Computed values

When Ca3W2N6 (No. 139) is calculated with PET-MAD-S 1.6 (machine-learned potential), the E_f is -1.14 eV atom⁻¹.
We ran r2SCAN+D3(BJ) on Al3B3As4Sb2 (No. 156) (remark: doubtful: it includes the strain energy of another functional's geometry) and found that its E_f is 0.04 eV atom⁻¹.
We ran PET-OMat-S (machine-learned potential) on IrPtNi4Al6 (I4mm) and found that its E_f is -0.74 eV atom⁻¹.
We ran WC on VRhTe (No. 216) and found that its E_f is -0.15 eV atom⁻¹.
When MgLaYO4 (No. 39) is calculated with MS2 (remark: doubtful: it includes the strain energy of another functional's geometry), the E_f is -3.37 eV atom⁻¹.
When Sr3Cu2Zn2As4 (No. 164) is calculated with r2SCAN meta-GGA, the E_f is -0.89 eV atom⁻¹.
When Ru3Ir2Si5 (No. 12) is calculated with MS0 (remark: doubtful: it includes the strain energy of another functional's geometry), the E_f is -0.44 eV atom⁻¹.
We ran RPA@r2SCAN on VBSe (No. 166) and found that its E_f is -0.76 eV atom⁻¹.
We ran r2SCAN meta-GGA on SrTaO3 (No. 140) and found that its E_f is -3.12 eV atom⁻¹.
We ran vdW-DF-C09 on K3ScH2F4 (No. 12) (remark: doubtful: it includes the strain energy of another functional's geometry) and found that its E_f is -2.53 eV atom⁻¹.
We ran HSE06 hybrid DFT on BeCdSiO4 (No. 82) and found that its E_f is -2.45 eV atom⁻¹.
When Cs2HfClBr5 (No. 107) is calculated with HSE06 hybrid DFT (remark: doubtful: it includes the strain energy of another functional's geometry), the E_f is -1.95 eV atom⁻¹.
We ran r2SCAN+D3(BJ) on Nb2ZrSe6 (No. 12) and found that its E_f is -1.13 eV atom⁻¹.
We ran DFT-LDA on MoCr4In (No. 216) and found that its E_f is 0.12 eV atom⁻¹.
We ran OFR2 on ZrTaSiSn (No. 156) and found that its E_f is -0.32 eV atom⁻¹.
We ran MACE-MPA-0 (machine-learned potential) on Zn2AsN3 (No. 36) and found that its E_f is 0.03 eV atom⁻¹.
We ran GGA-PBEsol on Nd2FeCoO6 (No. 123) and found that its E_f is -2.31 eV atom⁻¹.
When CdZn3Se2Te2 (R3m) is calculated with mBEEF (remark: doubtful: it includes the strain energy of another functional's geometry), the E_f is -0.26 eV atom⁻¹.
We ran GGA-PBEsol on WPt4Ag3 (No. 139) and found that its E_f is -0.02 eV atom⁻¹.
We ran RPA@r2SCAN on La2CoFeSi4 (No. 38) and found that its E_f is -0.63 eV atom⁻¹.
When Ba5Ga5Si (No. 187) is calculated with GGA-PBEsol, the E_f is -0.44 eV atom⁻¹.
We ran PET-OMat-S (machine-learned potential) on Ag2AlTlS4 (No. 82) and found that its E_f is -0.46 eV atom⁻¹.
We ran r2SCAN+rVV10 on Sc2SeTe2 (No. 166) and found that its E_f is -1.56 eV atom⁻¹.
We ran r2SCAN+D3(BJ) on CSe2 (carbon diselenide) (No. 167) and found that its E_f is 0.67 eV atom⁻¹.